{"compound": "HfTiMoPt", "space_group": "P4mm", "method": "DFT (PBEsol)", "min. optical phonon freq. at Γ (imag. as negative) [cm⁻¹]": 105.2}
{"compound": "IrPtAl2", "space_group": "P4/mmm", "method": "MACE-MPA-0 (machine-learned potential)", "min. optical phonon freq. at Γ (imag. as negative) [cm⁻¹]": 56.79}
{"compound": "Pt3Au2Cu", "space_group": "P-3m1", "method": "MACE-MPA-0 (machine-learned potential)", "min. optical phonon freq. at Γ (imag. as negative) [cm⁻¹]": 28.17}
{"compound": "InGeTe2", "space_group": "R-3m", "system": "+3% (0001) biaxial strain", "method": "HSE06 hybrid DFT", "min. optical phonon freq. at Γ (imag. as negative) [cm⁻¹]": -37.17}
{"compound": "SrCa2O3", "space_group": "P-3m1", "method": "DFT (PBEsol)", "min. optical phonon freq. at Γ (imag. as negative) [cm⁻¹]": 118.5, "orientationally averaged electronic relative permittivity ε_r,∞": 3.886, "orientation-averaged phonon thermal conductivity at 300 K [W/(m·K)]": 8.408, "phonon thermal conductivity perpendicular to the c-axis at 300 K [W/(m·K)]": 8.868, "phonon thermal conductivity along the c-axis at 300 K [W/(m·K)]": 7.487, "average κ_L at 300 K (isotopically pure) [W/(m·K)]": 8.478}
{"compound": "GaAlPBi", "space_group": "P3m1", "method": "PET-OMat-S (machine-learned potential)", "min. optical phonon freq. at Γ (imag. as negative) [cm⁻¹]": 49.28}
{"compound": "Ti4TaV3C4", "space_group": "R3m", "method": "DFT (PBEsol)", "min. optical phonon freq. at Γ (imag. as negative) [cm⁻¹]": 156.8}
{"compound": "KGaSe2", "space_group": "I-42d", "method": "DFT-LDA", "min. optical phonon freq. at Γ (imag. as negative) [cm⁻¹]": 45.97}
{"compound": "monoclinic ZrMo2O8", "space_group": "C2/c", "system": "+1% axial strain in the [100] direction", "method": "r2SCAN meta-GGA", "min. optical phonon freq. at Γ (imag. as negative) [cm⁻¹]": 64.75, "orientationally averaged electronic relative permittivity ε_r,∞": 4.575, "static refractive index n(0) averaged over directions": 2.139}
{"compound": "TiAs2S6", "space_group": "R3", "system": "biaxially strained by +1.5% in the (0001) plane, cell otherwise fixed", "method": "r2SCAN+D3(BJ)", "min. optical phonon freq. at Γ (imag. as negative) [cm⁻¹]": 99.81}
{"compound": "TaS2F", "space_group": "Imma", "method": "DFT (PBEsol)", "min. optical phonon freq. at Γ (imag. as negative) [cm⁻¹]": -79.58}
{"compound": "TiIrGe", "space_group": "P-6m2", "system": "-1.5% axial strain in the [0001] direction", "method": "DFT (PBEsol)", "min. optical phonon freq. at Γ (imag. as negative) [cm⁻¹]": 110.1}
{"compound": "NiAs-type BaO", "space_group": "P63/mmc", "system": "-3% biaxial strain in the (11-20) plane", "method": "r2SCAN meta-GGA", "min. optical phonon freq. at Γ (imag. as negative) [cm⁻¹]": 85.61}
{"compound": "TiNiAl", "space_group": "P63/mmc", "method": "HISS", "min. optical phonon freq. at Γ (imag. as negative) [cm⁻¹]": -40.60}
{"compound": "Sr5CaAg4Zn2", "space_group": "C2/m", "system": "at 2 GPa", "method": "DFT (PBEsol)", "min. optical phonon freq. at Γ (imag. as negative) [cm⁻¹]": 32.20}
{"compound": "ZrNi6Al", "space_group": "P4/mmm", "system": "under 16 GPa pressure", "method": "EAM (force field)", "min. optical phonon freq. at Γ (imag. as negative) [cm⁻¹]": 144.9}